Simulation summary

nickel chloride (Pnnm)
functional: r2SCAN+U
enthalpy of formation: -0.97 eV per atom
experimental value: NiCl2 (R-3m): formation enthalpy = -75.5 kcal/mol (298 K)